Calculated properties

We ran r²SCAN+U on RaSrCu2O4 [P4/mmm] and found that its MFP above which phonons contribute half of κL at 300 K from the Boltzmann transport equation with r²SCAN+U is 13.3 nm, its four-phonon scattering fraction for heat-carrying modes at 300 K from the Boltzmann transport equation with r2SCAN+U is 5.9 % and its r2SCAN+U lattice thermal conductivity at 300 K for a grain size of 50 nm, normalized to the bulk value is 61.5 %.
We ran r²SCAN+U on Ni3(AsO4)2 [Cmce] and found that its MFP above which phonons contribute half of κL at 300 K from the Boltzmann transport equation with r²SCAN+U is 80.4 nm and its four-phonon scattering fraction for heat-carrying modes at 300 K from the Boltzmann transport equation with r2SCAN+U is 2.7 %.
When perovskite GdMnO3 is calculated with r²SCAN+U, the MFP above which phonons contribute half of κL at 300 K from the Boltzmann transport equation with r²SCAN+U is 36.7 nm and the four-phonon scattering fraction for heat-carrying modes at 300 K from the Boltzmann transport equation with r2SCAN+U is 6.0 %.
When LaCr3(BO3)4 [R32] is calculated with r²SCAN+U, the MFP above which phonons contribute half of κL at 300 K from the Boltzmann transport equation with r²SCAN+U is 21.4 nm, the four-phonon scattering fraction for heat-carrying modes at 300 K from the Boltzmann transport equation with r2SCAN+U is 13.7 % and the increase in κL for isotopically pure versus natural material at 300 K in r2SCAN+U is 0.6 %.
We ran r²SCAN+U on LaMoO3 [Pnma] and found that its MFP above which phonons contribute half of κL at 300 K from the Boltzmann transport equation with r²SCAN+U is 37.8 nm and its four-phonon scattering fraction for heat-carrying modes at 300 K from the Boltzmann transport equation with r2SCAN+U is 8.3 %.
We ran r²SCAN+U on MgMn5O8 [I-4m2] and found that its MFP above which phonons contribute half of κL at 300 K from the Boltzmann transport equation with r²SCAN+U is 75.1 nm and its four-phonon scattering fraction for heat-carrying modes at 300 K from the Boltzmann transport equation with r2SCAN+U is 4.2 %.
When Li4NiSi2O7 [Cc] is calculated with r²SCAN+U, the MFP above which phonons contribute half of κL at 300 K from the Boltzmann transport equation with r²SCAN+U is 32.9 nm and the four-phonon scattering fraction for heat-carrying modes at 300 K from the Boltzmann transport equation with r2SCAN+U is 4.9 %.
When Cu(IO3)2 [P21] is calculated with r²SCAN+U, the MFP above which phonons contribute half of κL at 300 K from the Boltzmann transport equation with r²SCAN+U is 14.6 nm, the four-phonon scattering fraction for heat-carrying modes at 300 K from the Boltzmann transport equation with r2SCAN+U is 13.5 % and the r2SCAN+U lattice thermal conductivity at 300 K for a grain size of 50 nm, normalized to the bulk value is 75.6 %.
We ran r²SCAN+U on CrO2 [Pnma] and found that its MFP above which phonons contribute half of κL at 300 K from the Boltzmann transport equation with r²SCAN+U is 54.3 nm and its four-phonon scattering fraction for heat-carrying modes at 300 K from the Boltzmann transport equation with r2SCAN+U is 3.6 %.
When CuInVO5 [P21/c] is calculated with r²SCAN+U, the MFP above which phonons contribute half of κL at 300 K from the Boltzmann transport equation with r²SCAN+U is 50.0 nm and the four-phonon scattering fraction for heat-carrying modes at 300 K from the Boltzmann transport equation with r2SCAN+U is 7.5 %.
We ran r²SCAN+U on NiTeO4 [P21/c] and found that its MFP above which phonons contribute half of κL at 300 K from the Boltzmann transport equation with r²SCAN+U is 56.6 nm, its four-phonon scattering fraction for heat-carrying modes at 300 K from the Boltzmann transport equation with r2SCAN+U is 4.0 % and its r2SCAN+U lattice thermal conductivity at 300 K for a grain size of 50 nm, normalized to the bulk value is 47.6 %.
When NiWO4 [P2/c] is calculated with r²SCAN+U, the MFP above which phonons contribute half of κL at 300 K from the Boltzmann transport equation with r²SCAN+U is 38.1 nm and the four-phonon scattering fraction for heat-carrying modes at 300 K from the Boltzmann transport equation with r2SCAN+U is 3.5 %.
We ran r²SCAN+U on Ni9O10 [P-1] and found that its MFP above which phonons contribute half of κL at 300 K from the Boltzmann transport equation with r²SCAN+U is 59.2 nm and its four-phonon scattering fraction for heat-carrying modes at 300 K from the Boltzmann transport equation with r2SCAN+U is 3.4 %.
We ran r²SCAN+U on Li3CuFe2O6 [C2/m] and found that its MFP above which phonons contribute half of κL at 300 K from the Boltzmann transport equation with r²SCAN+U is 21.5 nm and its four-phonon scattering fraction for heat-carrying modes at 300 K from the Boltzmann transport equation with r2SCAN+U is 9.2 %.
We ran r²SCAN+U on CeMnTeO6 [P-31c] and found that its MFP above which phonons contribute half of κL at 300 K from the Boltzmann transport equation with r²SCAN+U is 29.1 nm and its four-phonon scattering fraction for heat-carrying modes at 300 K from the Boltzmann transport equation with r2SCAN+U is 2.3 %.
We ran r²SCAN+U on MgFe2O4 [Fd-3m] and found that its MFP above which phonons contribute half of κL at 300 K from the Boltzmann transport equation with r²SCAN+U is 146.4 nm, its four-phonon scattering fraction for heat-carrying modes at 300 K from the Boltzmann transport equation with r2SCAN+U is 4.9 % and its increase in κL for isotopically pure versus natural material at 300 K in r2SCAN+U is 0.58 %.
When double perovskite Ba2MnWO6 is calculated with r²SCAN+U, the MFP above which phonons contribute half of κL at 300 K from the Boltzmann transport equation with r²SCAN+U is 11.9 nm and the four-phonon scattering fraction for heat-carrying modes at 300 K from the Boltzmann transport equation with r2SCAN+U is 13.8 %.
When Co3(P2O7)2 [P21/c] is calculated with r²SCAN+U, the MFP above which phonons contribute half of κL at 300 K from the Boltzmann transport equation with r²SCAN+U is 17.4 nm and the four-phonon scattering fraction for heat-carrying modes at 300 K from the Boltzmann transport equation with r2SCAN+U is 7.9 %.
When BiNiO4 [I41md] is calculated with r²SCAN+U, the MFP above which phonons contribute half of κL at 300 K from the Boltzmann transport equation with r²SCAN+U is 35.9 nm and the four-phonon scattering fraction for heat-carrying modes at 300 K from the Boltzmann transport equation with r2SCAN+U is 6.0 %.
When Cr2O3(PO4) [P21] is calculated with r²SCAN+U, the MFP above which phonons contribute half of κL at 300 K from the Boltzmann transport equation with r²SCAN+U is 17.6 nm, the four-phonon scattering fraction for heat-carrying modes at 300 K from the Boltzmann transport equation with r2SCAN+U is 27.4 % and the r2SCAN+U lattice thermal conductivity at 300 K for a grain size of 50 nm, normalized to the bulk value is 70.6 %.
We ran r²SCAN+U on K2NiO2 [I4/mmm] and found that its MFP above which phonons contribute half of κL at 300 K from the Boltzmann transport equation with r²SCAN+U is 12.4 nm and its four-phonon scattering fraction for heat-carrying modes at 300 K from the Boltzmann transport equation with r2SCAN+U is 19.1 %.
When Mn3WO6 [R-3] is calculated with r²SCAN+U, the MFP above which phonons contribute half of κL at 300 K from the Boltzmann transport equation with r²SCAN+U is 15.9 nm, the four-phonon scattering fraction for heat-carrying modes at 300 K from the Boltzmann transport equation with r2SCAN+U is 10.0 % and the increase in κL for isotopically pure versus natural material at 300 K in r2SCAN+U is 0.03 %.
We ran r²SCAN+U on sarcopside-type Ni3(PO4)2 [P21/c] and found that its MFP above which phonons contribute half of κL at 300 K from the Boltzmann transport equation with r²SCAN+U is 48.5 nm and its four-phonon scattering fraction for heat-carrying modes at 300 K from the Boltzmann transport equation with r2SCAN+U is 3.0 %.
When BaCu3O4 [Cmmm] is calculated with r²SCAN+U, the MFP above which phonons contribute half of κL at 300 K from the Boltzmann transport equation with r²SCAN+U is 9.0 nm, the four-phonon scattering fraction for heat-carrying modes at 300 K from the Boltzmann transport equation with r2SCAN+U is 8.5 % and the r2SCAN+U lattice thermal conductivity at 300 K for a grain size of 50 nm, normalized to the bulk value is 71 %.
When Ba2MgCoCr2F14 [C2/c] is calculated with r²SCAN+U, the MFP above which phonons contribute half of κL at 300 K from the Boltzmann transport equation with r²SCAN+U is 7.0 nm and the four-phonon scattering fraction for heat-carrying modes at 300 K from the Boltzmann transport equation with r2SCAN+U is 16.6 %.
When CaMg30FeO32 [P4/mmm] is calculated with r²SCAN+U, the MFP above which phonons contribute half of κL at 300 K from the Boltzmann transport equation with r²SCAN+U is 220.1 nm and the four-phonon scattering fraction for heat-carrying modes at 300 K from the Boltzmann transport equation with r2SCAN+U is 3.2 %.
When Mo2Si4O7(PO4)4 [P-1] is calculated with r²SCAN+U, the MFP above which phonons contribute half of κL at 300 K from the Boltzmann transport equation with r²SCAN+U is 2.4 nm and the four-phonon scattering fraction for heat-carrying modes at 300 K from the Boltzmann transport equation with r2SCAN+U is 32.8 %.
When Li2BaMnV2O8 [P-3] is calculated with r²SCAN+U, the MFP above which phonons contribute half of κL at 300 K from the Boltzmann transport equation with r²SCAN+U is 22.5 nm and the four-phonon scattering fraction for heat-carrying modes at 300 K from the Boltzmann transport equation with r2SCAN+U is 9.0 %.
We ran r²SCAN+U on Mg30MnVO32 [P4/mmm] and found that its MFP above which phonons contribute half of κL at 300 K from the Boltzmann transport equation with r²SCAN+U is 259.3 nm, its four-phonon scattering fraction for heat-carrying modes at 300 K from the Boltzmann transport equation with r2SCAN+U is 3.6 % and its increase in κL for isotopically pure versus natural material at 300 K in r2SCAN+U is 4.0 %.
We ran r²SCAN+U on Ba2CrNbO6 [P63/mmc] and found that its MFP above which phonons contribute half of κL at 300 K from the Boltzmann transport equation with r²SCAN+U is 78.1 nm and its four-phonon scattering fraction for heat-carrying modes at 300 K from the Boltzmann transport equation with r2SCAN+U is 4.6 %.
We ran r²SCAN+U on LiMnVO4 [Cmcm] and found that its MFP above which phonons contribute half of κL at 300 K from the Boltzmann transport equation with r²SCAN+U is 21.7 nm and its four-phonon scattering fraction for heat-carrying modes at 300 K from the Boltzmann transport equation with r2SCAN+U is 6.7 %.
We ran r²SCAN+U on orthorhombic VPO4 [Cmcm] and found that its MFP above which phonons contribute half of κL at 300 K from the Boltzmann transport equation with r²SCAN+U is 45.6 nm and its four-phonon scattering fraction for heat-carrying modes at 300 K from the Boltzmann transport equation with r2SCAN+U is 3.5 %.